Calculated properties

PBEsol ΔSCF on HSE06 geometries predicts that an O atom (bonded to 2 Al at 1.72 to 1.76 Å with an angle of 139°; 3.2 Å from the defect's centre; 1.9 Å into the amorphous Al2O3 from the interface) at a Si dangling bond (backed by three Si) with P in place of the Si (charge 0; 0.7 Å into the Si from the interface) in a stack of Al2O3 on (001)-oriented Si (remark: atoms' shifts narrowly missed their lab check; one small model of the interface) has an O 1s core-level shift with respect to the mean binding energy in the interior of a-Al2O3 without the defect of -2.13 eV, an O 1s binding energy shift due to initial-state effects, relative to the line averaged over the interior of the amorphous Al2O3 before the defect is introduced of -1.54 eV and a screening contribution to the O 1s binding-energy shift with respect to the average inside the a-Al2O3 without the defect of -0.59 eV. r2SCAN ΔSCF gives an O atom (of a hydroxyl; neighbours In at 2.03 Å (which has 4 O), In at 2.17 Å (6 O); H at 0.969 Å; 0.97 Å from the defect) at interstitial H (charge +1; as a hydroxyl; nearest metals In at 2.4 Å, In at 2.4 Å, In at 3.0 Å, Ga at 3.1 Å and Ga at 3.1 Å) in amorphous In-Ga oxide (In:Ga = 2:1) (remark: a learned potential made the glass; without the cell's charged background, about 0.2 eV higher per unit of positive charge) an O 1s XPS binding energy shift vs. the mean over O atoms in the defect-free film of 1.14 eV. LAK ΔSCF on r2SCAN geometries gives an O atom (of a hydroxyl; neighbours Ga at 1.93 Å (which has 5 O), In at 2.23 Å (6 O); H at 0.987 Å; 0.99 Å from the defect) at interstitial H (charge +1; as a hydroxyl; nearest metals Ga at 2.4 Å, In at 2.6 Å, Ga at 2.7 Å, Ga at 3.1 Å and Ga at 3.2 Å) in In-Ga-Zn oxide (amorphous, 3:2:1 metal atomic ratio) (remark: a learned potential made the glass; includes a lasting rearrangement of the glass; without the cell's charged background, about 0.2 eV higher per unit of positive charge) an O 1s XPS binding energy shift vs. the mean over O atoms in the defect-free film of 1.47 eV. PBEsol ΔSCF on r2SCAN+rVV10 geometries predicts that a surface O atom (bonded to 2 La, and to Ta of the adsorbate; level with the adsorbate-free surface's top heavy atom) beside the adsorbed product of the step O-Ta(NMe2)4* + H2O → O-Ta(NMe2)3(OH)* + HNMe2 (earlier: Ta(NMe2)5 binds at O-H and loses NMe2 as HNMe2) on hydroxylated hexagonal La2O3(0001) with a surface OH concentration of 10.0 × 10¹⁴ cm⁻² (coverage 0.83 per nm²) (remark: its lab check passed, but had no case like this; one of several forms of this termination; the surface is metastable, as it has a lower form; the substrate's O line converged slowly; the product may have lower forms; a little less sure, as it converged slowly) has a XPS chemical shift of O 1s from the substrate component of 0.60 eV. LAK ΔSCF on r2SCAN geometries predicts that an O atom (neighbours Zn at 1.95 Å (which has 4 O), Zn at 1.98 Å (4 O), In at 2.04 Å (5 O), Zn at 2.06 Å (4 O); 3.08 Å from the defect) at an O vacancy with one H 3.9 Å away (charge -1; as H on metal; the missing O was bonded to 1 In and 3 Zn; the metals nearest to the vacant site are In at 1.7 Å, Zn at 1.8 Å, In at 2.4 Å, In at 2.5 Å and Zn at 3.2 Å) in a-In-Zn-O (cation ratio In:Zn = 1:2) (remark: not checked against measurements; a learned potential made the glass; it may ionize in a larger cell; metals trap two of the electrons, and in HSE06 such forms are almost never as stable as charge +1; includes a lasting rearrangement of the glass; without the cell's charged background, about 0.2 eV higher per unit of positive charge) has an O 1s XPS binding energy shift vs. the mean over O atoms in the defect-free film of -0.14 eV. HSE06 ΔSCF on r2SCAN+rVV10 geometries predicts that an O atom (bonded to C; one of 4 alike) of intact adsorbed Mo(CO)6 on clean anatase-TiO2(101) slab (coverage 0.86 per nm²) (remark: not checked against measurements) has a ΔEB(O 1s) vs. O bonded to C in gas-phase molybdenum hexacarbonyl of -0.22 eV. LAK ΔSCF on r2SCAN geometries predicts that a hydroxyl's O at interstitial H (charge +1) in amorphous-phase InGaZnO4 (remark: a learned potential made the glass; without the cell's charged background, about 0.2 eV higher per unit of positive charge; some sites aren't minima in HSE06; some sites include a lasting rearrangement of the glass) has a site-averaged O 1s CLS (66 sites, site BE minus mean O BE in the defect-free film) of 1.53 eV, an O 1s core-level binding energy shift relative to the O average in the defect-free film (minimum over 66 sites) of 0.58 eV, an Eb(O 1s, highest of 66 sites) − Eb(O 1s, defect-free film mean) of 2.47 eV and an O 1s BE shift vs. the defect-free film's O mean (average of the 4 sites with 2 In as bonded neighbors) of 0.81 eV. LAK ΔSCF on r2SCAN geometries gives an O atom (neighbours Ga at 1.86 Å (which has 4 O), Ga at 1.89 Å (4 O), Ga at 1.93 Å (5 O); 2.45 Å from the defect) at interstitial H (charge -1; as H on metal; nearest metals Ga at 1.7 Å, Ga at 1.8 Å, Ga at 2.8 Å, Ga at 3.0 Å and Ga at 3.6 Å) in a-Ga-Zn-O (cation ratio Ga:Zn = 5:1) (remark: not checked against measurements; a learned potential made the glass; usually not the lowest form at this charge; includes a lasting rearrangement of the glass; without the cell's charged background, about 0.2 eV higher per unit of positive charge) an O 1s XPS binding energy shift vs. the mean over O atoms in the defect-free film of -0.38 eV. HSE06 ΔSCF predicts that an O atom (bonded to 3 Zr at 2.00 to 2.24 Å; 3.5 Å from the defect's centre; 4.4 Å into the amorphous ZrO2 from the interface) at interstitial H (charge -1; 3.1 Å into the amorphous ZrO2 from the interface) in a stack of amorphous SiO2 capped with amorphous ZrO2 (remark: atoms' shifts narrowly missed their lab check; one small model of the interface) has an O 1s core-level shift with respect to the mean binding energy in the interior of a-ZrO2 without the defect of -0.61 eV. LAK ΔSCF on r2SCAN geometries gives an O atom (of a hydroxyl; neighbours Zn at 1.98 Å (which has 3 O), Zn at 2.01 Å (5 O), Zn at 2.08 Å (4 O); H at 0.996 Å; 1.0 Å from the defect) at interstitial H (charge -1; as a hydroxyl; nearest metals Zn at 2.4 Å, Zn at 2.4 Å, Zn at 2.4 Å, Zn at 2.6 Å and Zn at 2.7 Å) in a-In-Zn-O (cation ratio In:Zn = 1:5) (remark: a learned potential made the glass; metals trap two of the electrons, and in HSE06 such forms are almost never as stable as charge +1; includes a lasting rearrangement of the glass; without the cell's charged background, about 0.2 eV higher per unit of positive charge) an O 1s XPS binding energy shift vs. the mean over O atoms in the defect-free film of 1.54 eV. r2SCAN ΔSCF on HSE06 geometries predicts that an O atom (bonded to 3 Zr at 2.04 to 2.21 Å; 2.0 Å from the defect's centre; 1.0 Å into the amorphous ZrO2 from the interface) at an O vacancy (charge +1; spin moment 1 μB; 1.8 Å into the amorphous ZrO2 from the interface) in a stack of amorphous ZrO2 on amorphous Al2O3 (remark: atoms' shifts narrowly missed their lab check; one small model of the interface; the mean of any spin-split line) has a defect-induced shift in the O 1s binding energy of the same atom of 0.49 eV. HSE06 ΔSCF gives an O atom (bonded to 2 Si at 1.55 to 1.68 Å with an angle of 146°; 2.4 Å from the defect's centre; 6.4 Å into the amorphous SiO2 from the other interface) at an O vacancy (charge +2; 5.9 Å into the amorphous SiO2 from the interface) in a stack of amorphous Al2O3 on amorphous SiO2 (remark: atoms' shifts narrowly missed their lab check; one small model of the interface) a defect-induced shift in the O 1s binding energy of the same atom of 3.35 eV. LAK ΔSCF on r2SCAN geometries gives an O atom (neighbours Ga at 1.90 Å (which has 4 O), Zn at 2.01 Å (4 O), In at 2.17 Å (5 O), In at 2.28 Å (6 O)) in In-Ga-Zn oxide (amorphous, 3:1:1 metal atomic ratio) (defect-free, quenched sample 6) (remark: not checked against measurements; a learned potential made the glass) an O 1s XPS binding energy shift vs. the mean over O atoms in the defect-free film of 0.45 eV. HSE06 ΔSCF on r2SCAN geometries gives a hydroxyl's O at interstitial H (charge +1) in In-Ga-Zn oxide (amorphous, 1:3:2 metal atomic ratio) (remark: a learned potential made the glass; without the cell's charged background, about 0.2 eV higher per unit of positive charge; some sites include a lasting rearrangement of the glass) an O 1s core-level binding energy shift relative to the O average in the defect-free film, averaged over the 6 sites bonded to 1 In and 1 Ga of 1.42 eV, an O 1s XPS binding-energy shift from the element's average in the defect-free film (mean over the 4 sites with a bonding environment of 1 In, 1 Ga and 1 Zn) of 1.62 eV, an O 1s core-level binding energy shift relative to the O average in the defect-free film, averaged over the 3 sites bonded to 1 In and 1 Zn of 0.86 eV and an O 1s core-level binding energy shift relative to the O average in the defect-free film, averaged over the 5 sites bonded to 1 In and 2 Zn of 1.40 eV. PBEsol ΔSCF on HSE06 geometries gives an O atom (bonded to 1 H at 0.97 Å, 1 Zn at 1.96 Å and 1 Hf at 2.18 Å; bonded to the added H; 0.7 Å into the amorphous InGaZn4O7 from the interface) at an O vacancy with added 2 H (charge +4; 2.0 Å into the amorphous InGaZn4O7 from the interface) in a stack of amorphous InGaZn4O7 capped with amorphous HfO2 (remark: atoms' shifts narrowly missed their lab check; one small model of the interface; includes a wider rearrangement of the stack; the passivant doesn't stay bonded at the defect) a defect-induced shift in the O 1s binding energy of the same atom of 2.10 eV, an O 1s core-level shift in the initial-state approximation, with respect to the same atom in the absence of the defect of 1.49 eV and a contribution of final-state screening to the oxygen 1s XPS shift compared with the same atom without the defect of 0.61 eV. HSE06 ΔSCF gives an O atom (bonded to 1 Al at 1.78 Å and 2 Ga at 1.87 to 2.08 Å; 2.1 Å from the defect's centre; 0.4 Å into the amorphous Al2O3 from the interface) at a Ga dangling bond (backed by two As and one O) (charge -1; 0.1 Å into the GaAs from the interface) in a stack of Al2O3 film on the Ga-terminated GaAs(001) substrate (remark: atoms' shifts narrowly missed their lab check; one small model of the interface) an O 1s core-level shift with respect to the mean binding energy in the interior of a-Al2O3 without the defect of -2.12 eV. r2SCAN ΔSCF predicts that an O atom (of a hydroxyl; neighbours Zn at 2.05 Å (which has 5 O), Zn at 2.09 Å (5 O), In at 2.27 Å (6 O); H at 1.014 Å; 1.01 Å from the defect) at interstitial H (charge -1; as a hydroxyl; nearest metals Zn at 2.2 Å, In at 2.4 Å, In at 2.6 Å, Zn at 2.7 Å and Zn at 2.8 Å) in amorphous In-Ga-Zn oxide (In:Ga:Zn = 2:1:3) (remark: a learned potential made the glass; it may ionize in a larger cell; metals trap two of the electrons, and in HSE06 such forms are almost never as stable as charge +1; without the cell's charged background, about 0.2 eV higher per unit of positive charge) has an O 1s XPS binding energy shift vs. the mean over O atoms in the defect-free film of 0.81 eV. HSE06 ΔSCF on r2SCAN geometries predicts that Mg on Si's site next to interstitial O in 4H-SiC [P63mc] (4H polytype, charge -2, on the Si site with 4 C at 1.88 to 1.89 Å and the C site with 4 Si at 1.88 to 1.90 Å, atom: O with 1 C at 1.42 Å, 1 Si at 1.60 Å and 1 Mg at 1.89 Å, part of the defect) (remark: such values missed their lab check) has a ΔEB(O 1s) relative to O_C (q = +2) of -3.35 eV. HSE06 ΔSCF gives an O atom (bonded to 3 Al at 1.76 to 1.83 Å; 2.9 Å from the defect's centre; 3.3 Å into the amorphous Al2O3 from the interface) at an O vacancy with added H (charge +3; 1.6 Å into the amorphous Al2O3 from the interface) in a stack of amorphous Al2O3 on β-Ga2O3(-201) (remark: atoms' shifts narrowly missed their lab check; one small model of the interface; the glass has partly ordered; includes a wider rearrangement of the stack; atoms move off their sites; the passivant doesn't stay bonded at the defect) a defect-induced shift in the O 1s binding energy of the same atom of 1.24 eV. PBEsol ΔSCF on HSE06 geometries gives an O atom (bonded to 2 Si at 1.62 to 1.64 Å with an angle of 133°; 2.6 Å from the defect's centre; 1.5 Å into the amorphous SiO2 from the interface) at interstitial H (charge 0; spin moment 1 μB; 0.1 Å into the Si from the interface) in a stack of SiO2 on Si(001) (model 2) (remark: atoms' shifts narrowly missed their lab check; one small model of the interface; the mean of any spin-split line) a defect-induced shift in the O 1s binding energy of the same atom of 0.15 eV. r2SCAN ΔSCF on HSE06 geometries gives an O atom (bonded to 3 Ga at 1.96 to 2.02 Å and 1 In at 2.24 Å; 3.0 Å from the defect's centre; 6.3 Å into the amorphous InGa3Zn2O8 from the other interface) at interstitial O (charge -2; 6.5 Å into the amorphous InGa3Zn2O8 from the interface) in a stack of amorphous InGa3Zn2O8 capped with amorphous Al2O3 (remark: atoms' shifts narrowly missed their lab check; one small model of the interface; includes a wider rearrangement of the stack; atoms move off their sites) a defect-induced shift in the O 1s binding energy of the same atom of -1.08 eV. PBEsol ΔSCF on r2SCAN+rVV10 geometries gives an O atom (in C12H10Co2O6; bonded to C, and to 2 Al of the surface; one of 2 alike) of reacted dicobalt hexacarbonyl tert-butylacetylene (rearranged) on bare Al(111) (coverage 0.91 per nm²) (remark: not checked against measurements; other products may be lower) a ΔEB(O 1s) + Φ(adsorbate-free surface), relative to gaseous Co2(CO)6(HC≡CtBu), O bonded to C of -3.06 eV. PBEsol ΔSCF on r2SCAN+rVV10 geometries predicts that an O atom (in GeH3O3; bonded to O and Ge) of the adsorbed product of the step O-GeH3* + O3 → O-GeH2(OOOH)* (earlier: Ge2H6 binds at O-H and loses GeH3 as GeH4; GeH3 = germyl) on (101)-oriented α-cristobalite SiO2 with a single-silanol surface concentration of 4.9 × 10¹⁴ cm⁻² (coverage 0.61 per nm²) (remark: not checked against measurements; the product may have lower forms) has a ΔBE(O 1s) vs. O bonded to O in O3(g) of -3.06 eV. LAK ΔSCF on r2SCAN geometries gives an O atom (of a hydroxyl; neighbours In at 2.23 Å (which has 6 O), In at 2.30 Å (6 O), In at 2.48 Å (6 O); H at 0.974 Å; 0.97 Å from the defect) at interstitial H (charge +1; as a hydroxyl; nearest metals In at 2.6 Å, Zn at 2.7 Å, In at 2.8 Å, In at 2.8 Å and Ga at 2.9 Å) in In-Ga-Zn oxide (amorphous, 5:1:6 metal atomic ratio) (remark: a learned potential made the glass; without the cell's charged background, about 0.2 eV higher per unit of positive charge) an O 1s XPS binding energy shift vs. the mean over O atoms in the defect-free film of 1.65 eV.